Computed values

| Formula | Space group | System | Method | Remark | Result |
|---|---|---|---|---|---|
| TiSi₂ | Fddd | self-supporting film (orientation (111), thickness 1.24 nm), axes labelled so that a is shortest and c longest, 20-layer slab, both surfaces Si-terminated, cut plane 0.28 Å above the next Si layer, 4.4 O atoms/nm² in an ordered overlayer on the upper surface, T = 300 K, transport along [11̄0], atomic-sphere projection | r²SCAN | partly reconstructed from the ideal cut | share of the ballistic conductance (layer 18 from the top, Si) 2.8 %; share of the ballistic conductance (layer 19 from the top, Si) 3.4 %; share of the ballistic conductance (layer 20 from the top, Si) 2.5 % |
| WC-type TaN | - | migration of the Cr_{Ta}–V_{Ta} pair, path: the lowest for long-range travel within one plane | r²SCAN | a doubtful electronic state; not checked against measurements | migration barrier 3.20 eV; migration volume (positive if pressure raises the barrier) 3.5 Å³; slope of the migration barrier with tensile biaxial strain in the (001) plane -170 meV/%; slope of the migration barrier with tensile strain under uniaxial stress along [100] (minimum over orientations) -116 meV/%; slope of the migration barrier with tensile strain under uniaxial stress along [100] (maximum over orientations) 50 meV/% |
| surface-bound SiH₃N(C(CH₃)(NCH(CH₃)₂))(CH(CH₃)₂) splitting into surface-bound iPr-amd and SiH₃ on NiSi(010) with Ni/Si termination (axes b < a < c) | - | iPr-amd: N,N'-diisopropylacetamidinate | harmonic transition-state theory on optB88-vdW//rev-vdW-DF2 | the same calculation in rev-vdW-DF2 missed its lab check on barriers; a lower, chelated state may have been missed; the surface itself rearranges; the barrier may be too low, as DFT didn't follow the whole path | log10 of the forward rate constant in s⁻¹ (200 °C) 4.1; log10 of the forward rate constant in s⁻¹ (300 °C) 5.9; log10 of the forward rate constant in s⁻¹ (400 °C) 7.2 |
| amorphous In-Zn oxide (In:Zn = 1:2) | - | Zn atom (bonded to 4 O; 3.94 Å from the defect) at an O vacancy (charge 0; the missing O was bonded to 1 In and 3 Zn; nearest metals Zn at 1.5 Å, Zn at 1.7 Å, Zn at 1.8 Å, In at 2.8 Å and In at 2.9 Å) | LAK on r2SCAN geometries | such values missed their lab check; a learned potential made the glass | quadrupole coupling C_Q of ⁶⁷Zn 23.4 MHz |
| a-Ru₃₆Si₂₄N₄₀ | - | melt-quench model, fixed atomic positions | LDA + Kubo-Greenwood on PBEsol geometries | the same calculation in r2SCAN missed its lab check on glasses; the true value may be far higher, owing to localization; glasses richer in Si come out far too low; some light atoms bonded to each other; its elements have begun to separate, so it may depend on the cell's size; quenched so fast that a real film may be bonded otherwise; not fully relaxed; a learned potential made the glass | residual resistivity 380 μΩ cm |
| β-Si₃N₄ | P6₃/m | Ti–Al defect pair (TiSi–AlSi), charge -1, atom: N with 1 Si at 1.69 Å, 1 Al at 1.83 Å and 1 Ti at 1.83 Å, 1.8 Å from the defect | r²SCAN | - | Bader charge of N (ground state) -1.99 e; change in the Bader charge of N (from the perfect crystal) 0.32 e |
| CH₄(ads) → CH₃(ads) + H(ads) on Ti₅Si₃(0001) with mixed Si/Ti termination | - | - | harmonic transition-state theory on r2SCAN+rVV10//rev-vdW-DF2 | the same calculation in rev-vdW-DF2 missed its lab check on barriers; run without spin, with rev-vdW-DF2's change with spin added; the program warned about an electronic state | log10 of the forward rate constant in s⁻¹ (200 °C) 7.9; log10 of the forward rate constant in s⁻¹ (300 °C) 8.5; log10 of the forward rate constant in s⁻¹ (400 °C) 8.9; log10 of the backward rate constant in s⁻¹ (300 °C, per site at unit coverages) -7.6; log10 of the reaction probability per collision from the gas (300 °C) -3.2 |
| bilayer of PtSSe (S-Pt-Se from the bottom) on PtSSe (Se-Pt-S from the bottom) in AcB BaC stacking | - | atomic planes listed from the bottom, A/B/C for anions and a/b/c for cations | r2SCAN+rVV10 | not checked against measurements | energy relative to AcB CbA stacking 87.45 meV per unit cell; interlayer spacing between the facing atomic planes 3.688 Å |